Ni₇Sr₉O₂₁ (P1)
functional: r2SCAN+U
formation energy: -2.06 eV per atom

Y3Zn2Al (P4/mmm)
functional: r2SCAN meta-GGA
formation energy: -0.41 eV per atom

La2Pd4CuP3 (P-4m2)
functional: r2SCAN meta-GGA
formation energy: -0.98 eV per atom

Ga₂Ir₂Ca (I4/mmm)
functional: r2SCAN meta-GGA
formation energy: -0.66 eV per atom

NbGaAl (Cmcm)
functional: r2SCAN meta-GGA
formation energy: -0.38 eV per atom

CaTlIO₆ (P3̄1c)
functional: r2SCAN meta-GGA
formation energy: -1.19 eV per atom

YSc2Ag3 (P4/mmm)
functional: r2SCAN meta-GGA
formation energy: -0.28 eV per atom

Hf2Ir2BiSb (Pm)
functional: r2SCAN meta-GGA
formation energy: -0.87 eV per atom

YbFr₂Cl₄ (I4/mmm)
functional: r2SCAN+rVV10
formation energy: -2.50 eV per atom

Ba₂Sb₂S₅ (Ima2)
functional: r2SCAN+rVV10
formation energy: -1.25 eV per atom

La₁₀As₃Se₇ (C2/m)
functional: r2SCAN+rVV10
formation energy: -2.18 eV per atom

AlCuTi₂ (P4/mmm)
functional: r2SCAN meta-GGA
formation energy: -0.27 eV per atom

Ga5As3Te3 (Pmm2)
functional: r2SCAN+rVV10
formation energy: -0.40 eV per atom

Zn₂Rh₂CaB (P4/mmm)
functional: r2SCAN meta-GGA
formation energy: -0.54 eV per atom

La₄GeTe₂Se (P2/m)
functional: r2SCAN+rVV10
formation energy: -1.81 eV per atom

CdLiCl₃ (P2₁/m)
functional: r2SCAN+rVV10
formation energy: -1.69 eV per atom